DFT results

Crystal, Symmetry, Method, Calculated energy gap [eV]
Au6Zn2Ge, C2/m, hybrid DFT (HSE06), 0.0
Nb4AuGeC2, P-6m2, DFT (r2SCAN), 0.0
SrTi3(BO3)4, C2, hybrid DFT (HSE06), 1.6
CoV2S4, C2/m, hybrid DFT (HSE06), 1.0